First-principles data

Task: estimate the PBEsol result for ZnAlPSe in R3m (biaxially strained by +0.8% in the (0001) plane).
Answer: volume 21 Å³ per atom

Task: estimate the PET-OMat-S (machine-learned potential) result for TiNbSi in P4/nmm.
Answer: energy of formation -0.5 eV per atom

Task: estimate the TASK result for BaZnPH in P3m1.
Answer: hole mass (harmonic mean over directions) 4.657 m_e

Task: estimate the HISS result for Pb₂Fe₂OS₂F₂ in I4/mmm (biaxially strained by -2% in the (001) plane).
Answer: net moment 0.9 μB per atom